Calculated properties

restructured a-Ta2O5 with OH groups after adsorption of 1.6 HF molecules per nm², simulation cell with a 1.27 nm² cross-section parallel to the surface
functional: r2SCAN+rVV10
remark: one patch of a glass that a learned potential made
⟨q_Bader⟩ before modification, surface Ta sites taking up 1 added F: 3.03 e
Q_Bader (mean, after modification) of surface Ta bonded to 1 added F: 3.11 e
mean Ta–O back-bond length before modification, for back bonds that stay intact, surface Ta bonded to 1 of the added F: 1.971 Å
mean interatomic distance along intact Ta–O back bonds in the modified surface, for surface Ta binding 1 added F: 1.991 Å

O interstitial in amorphous In-Ga-Zn-O (In:Ga:Zn = 4:1:1), at a site where it rests at charge 0 as a peroxide ion, with O bonded to Zn at 2.08 Å, In at 2.16 Å, and O bonded to In at 2.18 Å, In at 2.31 Å, Zn at 2.36 Å, Fermi level at the conduction band minimum, against ½O2
functional: HSE06
remark: a learned potential made the glass; not checked against measurements, and a related check on crystals missed; one site in one model
energy required to form the defect in charge state 0: 0.64 eV
energy required to form the defect in charge state -2: -0.31 eV

Ru (0001), bare, reaction HfCp2Cl2 → Hf(C5H5)Cl2* + C5H5* (HfCp2Cl2 = dichlorobis(cyclopentadienyl)hafnium), cell footprint 1.01 nm²
functional: r2SCAN+rVV10
remark: not checked against measurements
ΔE_rxn (separated reactants → adsorbed products): -4.05 eV

SiO2 on Si0.75Ge0.25(001) strained to Si, Si dangling bond (backed by two Si and one Ge, a centre of the Pb family) near the interface, 0.9 Å into the Si0.75Ge0.25 from interface 1, total charge 0, reaction: Si-H + H2O → Si-OH + H2
functional: HISS
remark: one path at one site in one model; an end point may not be fully relaxed; not checked against measurements
reverse reaction barrier: 1.97 eV

c-Si, V_Si-Sn_Si associate, charge -1, spin 1/2, about C2h symmetry, nucleus: Sn with 6 Si at 2.81 to 2.84 Å, part of the defect, 2.84 Å from the atom with the most spin
functional: DD-PBE0 on HSE06 geometries
remark: sensitive to the k-mesh
Voronoi spin population of the atom: 0.004 electrons

Br/graphene (single atom, free-standing sheet, C₆-ring vacancy with its 6 edge atoms replaced by N)
functional: HSE06-D3(BJ) on r2SCAN+rVV10 geometries
remark: r2SCAN+rVV10 missed the one such barrier measured; may not be converged; partly strain, at r2SCAN+rVV10's lattice constant
energy at the permeation saddle point (free-atom limit taken as zero): 0.54 eV
energy relative to ½ Br2 (at the transition state for passing through): 1.69 eV

bare Ge(100) p(2×2) surface with tilted dimers, Si atom (in ClH2Si; bonded to 2 H and Cl, and to Ge of the surface) of reacted SiH2Cl2 (split into ClH2Si (on Ge) and Cl (on Ge)), adsorbate coverage of 0.78 per nm²
functional: PBEsol ΔSCF on r2SCAN+rVV10 geometries
remark: not checked against measurements; other products may be lower
Si 2p3/2 XPS chemical shift vs. Si bonded to 2 H and 2 Cl in SiH2Cl2 vapor: -3.11 eV

surface reaction CHC(O)CH2O* + O* ⟶ CHC(O)CHO* + OH* on the Cu(111) slab
functional: harmonic transition-state theory on rev-vdW-DF2
remark: this method missed its lab check on barriers
200 °C forward rate constant per site at unit coverages, log10(k/s⁻¹): 2.4
300 °C forward rate constant per site at unit coverages, log10(k/s⁻¹): 4.3
400 °C forward rate constant per site at unit coverages, log10(k/s⁻¹): 5.6
base-10 logarithm of the per-site reverse rate constant in s⁻¹ at 300 °C and unit coverages: -0.6

Co (P6_3/mmc), freestanding 1.39 nm (0001) film, thickness of 7 atomic planes
functional: RPBE on rescaled PBEsol geometries
remark: this method missed its lab check on elements' work functions
work function: 4.73 eV

AlN(0001) with 3/4 ML NH2 and 1/4 ML NH3 on the top-layer Al atoms, reaction N-H* + Mo(NtBu)2(NMe2)2 → N-Mo(NtBu)2(NMe2)* + HNMe2 (Mo(NtBu)2(NMe2)2 = bis(tert-butylimido)bis(dimethylamido)molybdenum), cell footprint 1.00 nm²
functional: optB88-vdW//r2SCAN+rVV10
remark: not checked against measurements; the gaseous product is hardly bound there; the polar slab has an unscreened field
ΔE_rxn (separated reactants → adsorbed products): 0.03 eV

α-cristobalite SiO2(101) surface with a single-silanol density of 4.9 nm⁻², reaction O-H* + SiMe3(NMe2) → O-SiMe2(NMe2)* + CH4 (first ligand exchange), cell cross-section 1.63 nm² parallel to the surface
functional: r2SCAN+rVV10
interatomic distance of the newly created Si-O bond in the reaction product: 1.66 Å

second transition state for Si–O bond breaking in SiO2 wet etching by aqueous HF with H3O⁺ (cluster model Si(OSiH3)3-OH), 3 further explicit waters, etchant at 1 mol/L, its parts already together, associative path; at this point: H transfer
functional: B3LYP-D4/C-PCM
Si–O(leaving group) distance: 1.739 Å
abs(ν_imag): 216 cm-1

hydroxyl-covered (0001) plane of α-phase Al2O3 with 15.3 × 10¹⁴ bridging OH groups per cm², ordered monolayer of the silanetriol C2H8O3Si (O-H* + R-Si(OH)3 → O-Si(OH)2R* + H2O, R = ethyl)
functional: BEEF-vdW on rev-vdW-DF2 geometries
remark: this kind of calculation missed its lab check; the silanes aren't cross-linked
energetically most favourable coverage on a per-molecule basis, of 3.41 and 5.11: 3.41 molecules/nm²

near-interfacial V_O in an amorphous Al2O3/In3GaZn2O8 bilayer, both layers amorphous, 0.4 Å into the amorphous Al2O3 from interface 2, total charge +1, reaction: H in the O vacancy → the vacancy + H on a nearby anion
functional: HISS + transition-state theory with a kT/h prefactor
remark: one path at one site in one model; the products have a lower arrangement; not checked against measurements
log10 of the ZPE-corrected reverse rate constant in s⁻¹ at 125 °C: 8.5
log10 of the ZPE-corrected reverse rate constant in s⁻¹ at 400 °C: 10.5

bond-breaking step that turns adsorbed Ti(NH3)Br2 into adsorbed Ti(NH3)Br plus bromine adatom on N/Ti-terminated TiN(100)
functional: harmonic transition-state theory on RPBE//rev-vdW-DF2
remark: a lower minimum than the products' lies just after the saddle
base-10 logarithm of the per-site reverse rate constant in s⁻¹ at 300 °C and unit coverages: 13.0

exchange reaction GeH4(g) + Zn(C2H5)2(g) → GeH3CH2CH3(g) + ZnH(C2H5)(g)
functional: PW6B95-D3(BJ)//ωB97X-D3(BJ)
remark: not checked against measurements
enthalpy change from reactants to products at 298 K: -9.5 kJ/mol

gas-phase dissociation ZnCpEt → ZnEt + Cp
functional: PBE0-D3(BJ)//ωB97X-D3(BJ)
remark: not checked against measurements
bond dissociation energy at 0 K: 2.93 eV

MgOs3B4 (Cmcm), r2SCAN-relaxed structure, a < c < b
functional: HSE06 + Boltzmann transport with a constant mean free path
remark: not checked against measurements
orbital MR (B ⊥ I, Bλ = 100 T nm, three-axis average): 0.78 %
orbital MR (B ⊥ I, Bλ = 1000 T nm, three-axis average): 38 %
three-axis-averaged longitudinal orbital magnetoresistance at Bλ = 100 T·nm: 0.26 %
three-axis-averaged longitudinal orbital magnetoresistance at Bλ = 1000 T·nm: 8.3 %

amorphous HfO2 with 6.7 OH/nm², reaction O-H* + HfCl4 → O-HfCl3* + HCl at a full inhibitor layer of trimethoxy(propyl)silane (bound by Si(nPr)(OMe)3 + H* → SiC5H13O2* + CH4O; 2.5 per nm²), supercell area 1.19 nm², p_gas = 10 Pa
functional: transition-state theory on optB88-vdW//r2SCAN+rVV10
remark: not checked against measurements; from a constrained structure, not a true saddle; one patch of a glass that a learned potential made; the true top may be higher; with estimated vibrations
log10 of the rate constant from the adsorbed state in s⁻¹ at 250 °C: -2.8

NiAl (Pm-3m), [100] tensile test at a constant confining pressure of 8 GPa, other stresses relaxed, stress and strain measured from the hydrostatically compressed state
functional: RPBE
true tensile stress at 30% strain: 19.6 GPa
true tensile stress at 32.5% strain: 22.9 GPa
true tensile stress at 35% strain: 26.3 GPa
true tensile stress at 37.5% strain: 29.6 GPa

am-InGaZnO4, O atom (bonded to 1 In, 1 Ga and 1 Zn; 3.07 Å from the defect) at an O vacancy holding one H (charge -1; as H on metal; the missing O was bonded to 1 In and 3 Zn; nearest metals In at 1.4 Å, Zn at 2.2 Å, Zn at 2.4 Å, Zn at 3.0 Å and In at 3.2 Å)
functional: HSE06 on r2SCAN geometries
remark: such values missed their lab check; a learned potential made the glass; metals trap two of the electrons, and in HSE06 such forms are almost never as stable as charge +1; includes a lasting rearrangement of the glass
C_Q(¹⁷O): 6.18 MHz

CH2CHC adsorbed on the Ir(111) surface
functional: optB88-vdW//rev-vdW-DF2
remark: the same calculation in rev-vdW-DF2 missed its lab check
ΔE_form (ref. CH4(g) and H2(g)): 2.41 eV

Cu interstitial in a-ZrSiO4, +1 charge state, Fermi level at the middle of the gap, averaged over supercells using the most stable site in each
functional: DD-PBE0 on r2SCAN geometries
remark: not checked against measurements; a learned potential made the glass
formation energy with μ_Cu set to the energy of an isolated Cu atom: -3.19 eV

gas-phase dissociative electron attachment e⁻ + NbCl4(SMe) → NbCl3(SMe) + Cl⁻
functional: B2GP-PLYP-D3(BJ)//ωB97X-D3(BJ)
remark: not checked against measurements
thermodynamic threshold (T = 0 K): -0.45 eV